Simulation summary

According to r2SCAN, SnTi5N6 (space group C2/m) (+3% biaxial strain in the (001) plane) has a density of states within about 0.4 eV of the Fermi level of 0.516 states/eV per atom. At the PBE+D3(BJ) level, FeNbAs2Cl2 (space group P-6m2) (spins ferromagnetic) shows a density of states within about 0.4 eV of the Fermi level of 0.541 states/eV per atom, a spin polarisation near the Fermi level of 8.33 % and a largest spin moment on one atom of 0.316 μB. At the LAK level, VTa3C4 (space group P2_1/m) shows a density of states within about 0.4 eV of the Fermi level of 0.351 states/eV per atom. According to LDA, Ni3CoSi8 (space group R-3m) (+2% uniaxial strain along [100], other dimensions held) has a density of states within about 0.4 eV of the Fermi level of 0.222 states/eV per atom, an energy relative to the unstrained cell of 3.985 meV/atom and a uniaxial stress, positive in tension of 5.222 GPa. According to PBE, HfTeSe (space group P-3m1) (+2.25% shear strain between [1-100] and [11-20]) has a density of states within about 0.4 eV of the Fermi level of 0.235 states/eV per atom. According to LDA, L12 triiron aluminide (spins ferromagnetic) has a density of states within about 0.4 eV of the Fermi level of 0.650 states/eV per atom, a spin polarisation near the Fermi level of -44.01 % and a largest spin moment on one atom of 2.362 μB. When Fe3Al (Fm-3m) is measured, the ordered moment is 2.14 μB (for Fe, Fe I site). According to PBEsol, Cu5Co9 (space group P3m1) (-2.4% biaxial strain in the (0001) plane, other dimensions held) has a density of states within about 0.4 eV of the Fermi level of 0.881 states/eV per atom, a spin polarisation near the Fermi level of -48.18 %, a largest spin moment on one atom of 1.592 μB, an energy relative to the unstrained cell of 22.61 meV/atom and a mean in-plane stress, positive in tension of -14.92 GPa. According to LAK, Mn6Fe3GeSi2 (space group P-3m1) (-2.25% biaxial strain in the (0001) plane, other dimensions held) has a density of states within about 0.4 eV of the Fermi level of 0.555 states/eV per atom, a spin polarisation near the Fermi level of -12.84 % and a largest spin moment on one atom of 2.640 μB. At the PBEsol level, Nb2Sr3S7 (space group C2/m) (at 0.5 GPa) shows a density of states within about 0.4 eV of the Fermi level of 0.271 states/eV per atom. At the r2SCAN level, ζ-Zn13Fe (+0.5% biaxial strain in the (001) plane) shows a density of states within about 0.4 eV of the Fermi level of 0.285 states/eV per atom. According to PBEsol, ZrHfN2 (space group P3m1) has a density of states within about 0.4 eV of the Fermi level of 0.254 states/eV per atom. At the PBE level, RuMoSi4 (space group Cmme) (on the lattice of NbMoSi4) shows a density of states within about 0.4 eV of the Fermi level of 0.222 states/eV per atom. According to LDA, W3Mo3Co7 (space group R3m) has a density of states within about 0.4 eV of the Fermi level of 1.122 states/eV per atom, a spin polarisation near the Fermi level of -4.38 % and a largest spin moment on one atom of 0.864 μB. According to r2SCAN+D3(BJ), Pt2SnTaSe8 (space group P2/m) has a density of states within about 0.4 eV of the Fermi level of 0.438 states/eV per atom. At the LDA level, Ru12Mo3W (space group Pmm2) (-3% uniaxial strain along [001]) shows a density of states within about 0.4 eV of the Fermi level of 0.930 states/eV per atom. At the WC level, MnCoLi6N4 (space group I222) (+1.5% biaxial strain in the (001) plane, other dimensions held) (remark: doubtful) shows a density of states within about 0.4 eV of the Fermi level of 0.417 states/eV per atom, an energy relative to the unstrained cell of 3.947 meV/atom and a mean in-plane stress, positive in tension of 4.593 GPa. At the PBE level, Sr3NbRu2O9 (space group Cmmm) (-2% biaxial strain in the (001) plane) shows a density of states within about 0.4 eV of the Fermi level of 0.355 states/eV per atom, a spin polarisation near the Fermi level of -41.10 %, a largest spin moment on one atom of 1.090 μB, an energy relative to the unstrained cell of 12.88 meV/atom and a mean in-plane stress, positive in tension of -7.506 GPa. At the MS2 level, Nb2Ti5N7 (space group C2/m) (C2/m order with 48% unlike pairs) shows a density of states within about 0.4 eV of the Fermi level of 0.424 states/eV per atom. According to LDA, RbAg4In6 (space group P-6m2) (at 4 GPa) has a density of states within about 0.4 eV of the Fermi level of 0.314 states/eV per atom. At the rSCAN level, RuRhAl2 (space group P2/m) (P2/m order) shows a density of states within about 0.4 eV of the Fermi level of 0.323 states/eV per atom. According to PBE, TiMo2Co2Si3 (space group Cmcm) (at 4 GPa) has a density of states within about 0.4 eV of the Fermi level of 0.510 states/eV per atom. According to PBEsol, LiFeAs (space group P4/nmm) (spins ferromagnetic) has a density of states within about 0.4 eV of the Fermi level of 0.634 states/eV per atom, a spin polarisation near the Fermi level of -25.75 % and a largest spin moment on one atom of 0.316 μB. According to LDA, chromium antimonide (space group Cmcm) has a density of states within about 0.4 eV of the Fermi level of 0.624 states/eV per atom, a spin polarisation near the Fermi level of 26.76 % and a largest spin moment on one atom of 2.575 μB. Experiment gives CrSb (P63/mmc) an ordered moment of 2.7 μB (for Cr, 298 K, neutron diffraction). According to SCAN, TaZr3Te8 (space group P2/m) (remark: doubtful: the average over energy may be far from the value at the Fermi level itself, and can even change the other way) has a density of states within about 0.4 eV of the Fermi level of 0.391 states/eV per atom.